Computed values

DFT (r2SCAN) gives platinum replacing gold (site 2 of 2) in monoclinic Au3O4 (space group P2_1/c) (1 out of 12) a substitution energy of -1.04 eV.

LAK predicts that Pt substituting for Cu (9-fold site) in Zr3Cu4Ge2 (space group P31m) (1 in 12) (remark: doubtful: it includes the strain energy of another functional's geometry) has a substitution energy of -1.42 eV.

rVV10 gives rhenium replacing ruthenium (next to 5 As and 1 P) in monoclinic Ru2As3P (space group Pm) (1 out of 8) (remark: doubtful: it includes the strain energy of another functional's geometry) a substitution energy of 1.26 eV.

hybrid DFT (HSE06) gives Au substituting for Ni (11-fold site) in VNi (space group Pnma) (1 in 16) a substitution energy of 0.91 eV.

PET-MAD-S 1.6 (machine-learned potential) predicts that chlorine replacing selenium (site 2 of 5) in triclinic ZnCd5Se5Te (space group P1) (1 out of 10) has a substitution energy of 0.04 eV.

PET-OMat-S (machine-learned potential) gives antimony replacing tellurium in monoclinic ZnCu2SiSe2Te2 (space group C2) (1 out of 12) a substitution energy of 0.82 eV.

r2SCAN+D3(BJ) gives cadmium replacing zirconium in orthorhombic ZrCaO3 (space group Pnma) (1 out of 8) (remark: doubtful: it includes the strain energy of another functional's geometry) a substitution energy of 11.15 eV.

r2SCAN+D3(BJ)-ATM predicts that potassium replacing calcium (site 1 of 2) in rhombohedral AgRuCa2O6 (space group R3) (1 out of 14) has a substitution energy of 4.48 eV.